Computed values

* orthorhombic IrSi (iridium monosilicide) (space group Pnma), freestanding 0.83 nm (101) film, 12 atomic layers, Ir termination top and bottom, bulk-truncated d12(Ir–Si) = 0.21 Å: PBEsol + non-self-consistent spin-orbit coupling on rescaled r2SCAN geometries (remark: functionals differ widely on its moments) g(EF), electronic density of states per atom at the Fermi level 0.679 states/(eV atom)